First-principles data

Task: estimate the LDA result for tetragonal (P42/nmc) Hf0.5Zr0.5O2 with Be on 3.12% of the cation sites and compensating vacancies on 1.56% of the O sites (stress-free, one quasi-random Zr16Hf15BeO63 cell) (remark: not checked against measurements; the cell is held, and may deform if free).
Answer: mean optical permittivity 5.30

Q: What does HSE06 give for the Σ53 (6-41)[11-2] symmetric tilt grain boundary in diamond-cubic Si (remark: not checked against measurements; may depend on the cell's size)?
A: The work of separation is 2.90 J/m².

Task: estimate the r2SCAN+rVV10 on rescaled PBEsol geometries result for the (433) face of Mo (space group Im-3m) (unreconstructed (211) vicinal) (remark: not checked against measurements).
Answer: surface energy 3.60 J/m²
In the lab, Mo (bcc, Im-3m) shows a mean surface energy of 2.2 J/m².

Task: estimate the transition-state theory on optB88-vdW//r2SCAN+rVV10 result for the reaction [C2H5S]* + Ru(tmm)(CO)3 → [C2H5S]Ru(tmm)(CO)2* + CO (Ru(tmm)(CO)3 = tricarbonyl(trimethylenemethane)ruthenium) at a full inhibitor layer of ethanethiol (bound by EtSH → C2H5S* + ½ H2; 6.3 per nm²), less one molecule per cell, on clean (0001) surface of ruthenium (cell footprint 1.57 nm², gas pressure set to 10 Pa) (remark: not checked against measurements; from a constrained structure, not a true saddle; other bonds change too; the final products' energy is unknown; the top may be a constrained point on the way into the layer; with estimated vibrations).
Answer: log10 of the net rate per site in s⁻¹, ignoring competing reactions (150 °C) -28.8, log10 of the net rate per site in s⁻¹, ignoring competing reactions (250 °C) -23.5 and log10 of the net rate per site in s⁻¹, ignoring competing reactions (350 °C) -19.9

Q: What does PBEsol on HSE06 geometries give for Ni on In's site in bixbyite In2O3 (space group Ia-3) (charge -1, spin 1, on the In site with 6 O at a mean 2.18 Å, about S6 symmetry, nucleus: Ni with 6 O at 2.15 Å, part of the defect and with the most spin)?
A: The net spin on the atom (in its Voronoi cell) is 1.637 electrons.

Q: What does ωB97M-V/SMD//B3LYP-D4 give for rupture of the silicon–oxygen bond of the low-k organosilicate model compound Si(CH<sub>3</sub>)(OH)<sub>2</sub>-OH by the HF<sub>2</sub>⁻ anion in an aqueous medium (associative attack at 1 molar etchant, with 3 more water molecules included explicitly) (remark: this method missed its lab check)?
A: The electronic energy of the third transition state relative to the separated reactants (Si-O breaks) is -33.2 kJ/mol and the electronic energy of the product complex relative to the separated reactants is -65.9 kJ/mol.

Q: What does r2SCAN+rVV10 give for the reaction N-H* + Ru(C6H6)(chd) → N-Ru(C6H6)(chd·H)* (Ru(C6H6)(chd) = (benzene)(1,3-cyclohexadiene)ruthenium) at a full inhibitor layer of acetic acid (bound by AcOH + NH2* → C2H3O2* + NH3; 4.3 per nm²) on a-Si<sub>3</sub>N<sub>4</sub> with 4.3 NH<sub>2</sub>/nm² and 4.3 NH/nm² (slab cell with a surface area of 1.16 nm²) (remark: a spectator ligand has slipped on or left its metal; one patch of a glass that a learned potential made; the slab has a lower form)?
A: The reacting H-C distance at the transition state is 2.78 Å, the reacting Ru-N distance at the transition state is 2.08 Å, the reacting N-H distance at the transition state is 1.52 Å and the reacting Ru-C distance at the transition state is 2.18 Å.

Task: estimate the r2SCAN result for an O atom (bonded to 1 In, 1 Ga and 2 Zn; 3.00 Å from the defect) at an O vacancy holding two H (charge +2; as one H on metal and a hydroxyl; the missing O was bonded to 2 In and 1 Zn; nearest metals In at 2.0 Å, In at 2.1 Å, Zn at 2.3 Å, In at 3.2 Å and Zn at 3.3 Å) in amorphous oxide with a metal composition of In:Ga:Zn = 5:1:3 (remark: not checked against measurements; a learned potential made the glass; without the cell's charged background, about 0.2 eV higher per unit of positive charge; with the core hole its sign may differ).
Answer: initial-state O 1s binding-energy shift (relative to its element's mean in the defect-free film) -0.22 eV and initial-state O 1s binding-energy shift (relative to the same atom without the defect) 0.09 eV

Task: estimate the rev-vdW-DF2 result for the reaction CCC* → C2* + C* on Ir(111).
Answer: C-C distance in the transition state (breaking bond) 2.12 Å, magnitude of the transition state's imaginary frequency (rigid slab) 257 cm-1, net Bader charge on the adsorbate in the transition state -0.92 e and zero-point correction to the forward barrier -0.05 eV

Task: estimate the DD-r2SCAN result for S incorporated on the O sublattice in corundum (Al<sub>2</sub>O<sub>3</sub>) (M<sub>tot</sub> = 1 μ_B at q = +3, M<sub>tot</sub> = 0 μ_B at q = +2, metastable state at q = +3) (remark: one charge is never the lowest (negative U); such values missed their lab check).
Answer: vertical emission energy if radiative (electron capture at charge +3) 6.62 eV and vertical photoionization energy (hole release from charge +3) 3.53 eV

Q: What does HSE06 on r2SCAN geometries give for an O atom (bonded to 2 Ga and 1 Zn; 2.71 Å from the defect) at an O vacancy holding one H (charge +1; as H on metal; the missing O was bonded to 2 In and 1 Zn; nearest metals In at 2.0 Å, In at 2.1 Å, Zn at 2.2 Å, Zn at 3.1 Å and Ga at 3.2 Å) in a-InGaZnO<sub>4</sub> at a low density of 5.24 g/cm³ (remark: such values missed their lab check; a learned potential made the glass)?
A: The quadrupole coupling C_Q of ¹⁷O is 3.99 MHz.

Q: What does r2SCAN with a full core hole give for an O atom (neighbours Ga at 1.87 Å (which has 4 O), Zn at 1.99 Å (3 O), Zn at 2.14 Å (4 O), In at 2.17 Å (6 O)) in amorphous oxide with a metal composition of In:Ga:Zn = 1:1:2 (no defects, quench #2, broadening = 1 eV, energy calibrated to expt. ZnO peak) (remark: such values missed their lab check; a learned potential made the glass)?
A: The onset of the O K-edge absorption (where the cross-section reaches 0.25 Mb) is 532.54 eV, the centroid of the O K-edge absorption (over 528 to 548 eV) is 538.30 eV, the peak energy of the O K-edge absorption (1st of 2 peaks) is 534.2 eV and the peak energy of the O K-edge absorption (2nd of 2 peaks) is 537.1 eV.

Q: What does ωB97M-V//ωB97X-D3(BJ) give for the breakup of the free diatomic anion SCl⁻ into S⁻ and a neutral chlorine atom (remark: not checked against measurements)?
A: The dissociation energy at 0 K is 3.36 eV.

Task: estimate the HSE06 result for PdIn (space group Pm-3m) (r2SCAN-relaxed structure).
Answer: mean Fermi velocity 13.7 ×10⁵ m/s

Task: estimate the r2SCAN+rVV10 result for Al<sub>0.75</sub>Sc<sub>0.25</sub>N (wurtzite), Hf content 6.25% of cation sites, compensating cation vacancies 2.08% of cation sites ((0001)-oriented film at +2% biaxial strain, single Al<sub>32</sub>Sc<sub>12</sub>Hf<sub>3</sub>N<sub>48</sub> special quasirandom structure).
Answer: volume per cation site 23.18 Å³, c/a ratio 1.438, mean internal parameter u 0.4158 and mean in-plane stress (positive if tensile) 5.6 GPa

Q: What does PBE0-D3(BJ) give for the gas-phase reaction Al(CH3)Cl2 → AlCl + CH3Cl (remark: the same calculation in ωB97M-V missed its lab check on main-group barriers)?
A: The activation enthalpy at 298 K (one step) is 417.5 kJ/mol and the activation entropy at 298 K and 1 bar (one step) is 16 J/(mol K).

Q: What does HSE06+rVV10 on r2SCAN+rVV10 geometries give for one Li atom on free-standing pristine monolayer 1H-MoS2, at 4% biaxial tension (where it lands, in a periodic sheet of 81 atoms) (remark: the spin state depends on the k-mesh)?
A: The highest filled level relative to the vacuum (on the atom's side) is -4.86 eV and the lowest empty level relative to the vacuum (on the atom's side) is -4.53 eV.

Task: estimate the r2SCAN on r2SCAN+rVV10 geometries result for a free-standing (001) film of 6 cation layers cut from polar orthorhombic (Pca21) Hf0.5Zr0.5O2 (polar axis c, Hf and Zr in alternate planes, 1×2 cell, with 1 × (O²⁻ added on the positive face and O²⁻ taken off on the negative face) per 53 Å² cell) (remark: not checked against measurements; it may have no barrier to the lower form; only metastable).
Answer: surface energy (mean of both faces) 1.94 J/m², energy relative to the bulk monoclinic (P21/c) phase 589.0 meV per cation and vacuum level at the polarization's positive face minus that at its negative face -0.64 eV

Q: What does B2GP-PLYP-D3(BJ)//ωB97X-D3(BJ) give for the gas-phase dissociative ionization e⁻ + Ti(NH2)(NMe2) → Ti(NH2)⁺ + NMe2 + 2 e⁻ (remark: not checked against measurements; a structure keeps a stray imaginary mode)?
A: The thermochemical threshold energy at 0 K is 9.83 eV.

Q: What does HSE06 on r2SCAN geometries give for an In atom (bonded to 6 O; 2.68 Å from the defect) at interstitial H (charge +1; as a hydroxyl; nearest metals Zn at 2.5 Å, In at 2.7 Å, Zn at 2.8 Å, Ga at 3.0 Å and Zn at 3.0 Å) in amorphous oxide with a metal composition of In:Ga:Zn = 1:3:2 (remark: such values missed their lab check, which had only other elements; a learned potential made the glass)?
A: The quadrupole coupling C_Q of ¹¹⁵In is 315 MHz.

Task: estimate the ωB97X-D3(BJ) result for the gas-phase reaction Si(CH3)3(OCH3) + Si(OH)(OSiH3)3 → Si(OH)(CH3)3 + Si(OCH3)(OSiH3)3 (second reactant: a molecular model of a lone silanol; surface modeled: silica).
Answer: activation entropy at 298 K and 1 bar (from separated reactants, singlet path) -257.7 J/(mol K) and zero-point contribution to the activation enthalpy (from separated reactants, singlet path) 13.0 kJ/mol

Task: estimate the rev-vdW-DF2 result for the elementary step CH<sub>3</sub>NH* + * → CH<sub>2</sub>NH* + H* on TaSi<sub>2</sub>(10-12) with Si termination.
Answer: C-H distance in the transition state (breaking bond) 1.74 Å, magnitude of the transition state's imaginary frequency (rigid slab) 783 cm-1, net Bader charge on the adsorbate in the transition state -0.92 e and zero-point correction to the forward barrier -0.18 eV

Task: estimate the PBEsol result for wurtzite GaN with 16.7% Y on the cation sublattice ((0001)-oriented film at -1% biaxial strain, single Ga<sub>40</sub>Y<sub>8</sub>N<sub>48</sub> special quasirandom structure) (remark: not checked against measurements).
Answer: longitudinal sound speed along c at open circuit 7.05 km/s

Q: What does transition-state theory on optB88-vdW//r2SCAN+rVV10 (no better than guessing on published processes) give for the initial uptake of dicarbonyl(cyclopentadienyl)(ethyl)ruthenium with no inhibitor on bare Ru(0001) versus β-Si3N4(0001) with 6.0 OH and 6.0 NH per nm² (precursor at 10 Pa) (remark: r2SCAN+rVV10 missed its lab check on sticking probabilities; first steps on ideal surfaces, not a film's selectivity; the slab has a lower form; this approach missed its lab check on selectivity; uptake on Ru(0001) may be too high)?
A: The log10 of the uptake rate on Ru(0001) over that on hydroxylated Si3N4 (150 °C) is 10.7, the log10 of the uptake rate on Ru(0001) over that on hydroxylated Si3N4 (250 °C) is 9.6 and the log10 of the uptake rate on Ru(0001) over that on hydroxylated Si3N4 (350 °C) is 8.9.